DFT results

compound, symmetry, system, method, theoretical Eg (direct) [eV]
AlB2N3, No. 119, "+2.25% biaxial strain in the (110) plane, other dimensions held", PBEsol+D3(BJ), 3.467
Li2Al2Se3Te, No. 5, -, DD-PBE0, 3.929